Computed values

When monoclinic Sr4AlNbO8 (C2/m) is calculated with DFT (PBE), the min. optical phonon freq. at Γ (imag. as negative) is 89.75 cm⁻¹.
We ran PET-MAD-S 1.6 (machine-learned potential) on rhombohedral AsAlNP (R3m) (remark: without LO-TO splitting) and found that its maximum zone-center phonon frequency (no LO-TO splitting) is 651 cm⁻¹.
We ran DFT-LDA on Ca2CdZnS4 (P4/mmm) (remark: doubtful) and found that its D(E) averaged from about 0.2 eV below to about 0.2 eV above EF is 0.071 states/eV per atom.
When rutile-type SiO2 (applied [110]–[001] shear of +1.5%) is calculated with DFT (PBEsol), the average ε∞ is 3.467. When unstrained SiO2 (amorphous) is measured, the electronic permittivity is 2.13.